compound, theory, remark, result
rhombohedral LiCoO2(0001) grown on cubic CaO(100), r2SCAN+rVV10, -, work of separation 1.39 J/m2; shortest nearest-neighbor distance across the interface 1.77 Å; interface dipole -1.11 eV
a-Al2O3 with a CoSr metal gate, DFT-r2SCAN, a learned potential made the glass; this method failed a lab check: effective work function on HfO₂, effective work function 3.26 eV
amorphous Sc0.6Si0.4O1.7 on 4H-SiC, r2SCAN with hybrid band edges, a learned potential made the glass, valence-band offset ΔEv (barrier for holes) 2.50 eV
hexagonal Pm(0001) grown on cubic PbSe(100), r2SCAN+rVV10, -, shortest nearest-neighbor distance across the interface 2.93 Å; interface dipole -0.767 eV
cubic Co2FeAl(111) grown on monoclinic LaNbO4(22-1), r2SCAN+rVV10, this method failed a lab check: work of separation, work of separation 1.98 J/m2
Si(001) contacted by Tl, DFT-r2SCAN, -, areal energy density of the interface 0.921 J/m2
cubic CaTe(100) deposited on tetragonal AlInP2(001) [zincblende (100)], r2SCAN+rVV10 with HSE06 band edges, -, barrier height for holes going from CaTe to AlInP2 0.0284 eV; barrier height for electrons going from AlInP2 to CaTe -0.134 eV
hexagonal CrSb(10-10) grown on tetragonal Si3Ge(210) [diamond structure (310)], r2SCAN+rVV10, -, shortest nearest-neighbor distance across the interface 2.55 Å; interface dipole 0.00526 eV
PbFI on MoTeS, r2SCAN+rVV10 with HSE06 band edges, this method failed a lab check: barrier for holes, barrier height for holes going from MoTeS to PbFI 0.716 eV
Fm-3m Au(100) on I41/amd HfSiO4(110), r2SCAN+rVV10 with HSE06 band edges, this method failed a lab check: a barrier's change between two metals on one substrate, n-type Schottky barrier height 2.39 eV; p-type Schottky barrier height 4.90 eV
orthorhombic SrH2(001) deposited on hexagonal GaN(0001)A, r2SCAN+rVV10 with HSE06 band edges, -, barrier height for holes going from SrH2 to GaN 0.696 eV; barrier height for electrons going from GaN to SrH2 1.71 eV
"Pm-3m KMnF3(110) on F-43m GaAs(110), fit 2", r2SCAN+rVV10 with HSE06 band edges, -, barrier height for holes going from KMnF3 to GaAs -2.35 eV; barrier height for electrons going from GaAs to KMnF3 1.42 eV
monoclinic HgCdO2(11-1) grown on hexagonal BN(0001), r2SCAN+rVV10, -, work of separation 0.417 J/m2; shortest nearest-neighbor distance across the interface 1.63 Å; interface dipole -0.307 eV
ZrS2 monolayer/TiSe2, r2SCAN+rVV10, -, work per unit area to rigidly separate the interface 0.246 J/m2; interface distance d 3.32 Å; contact work function 5.51 eV; vacuum-level shift ΔE_vac upon sheet adsorption 0.0246 eV
cubic TaN(100) grown on cubic CuAu3(100), r2SCAN+rVV10, -, work of separation 2.41 J/m2; shortest nearest-neighbor distance across the interface 2.09 Å; contact potential Vc -1.83 eV
tetragonal ThOTe(001) grown on rhombohedral CdCN2(01-12), r2SCAN+rVV10, -, work of separation 0.330 J/m2; shortest nearest-neighbor distance across the interface 3.28 Å; interface dipole -0.183 eV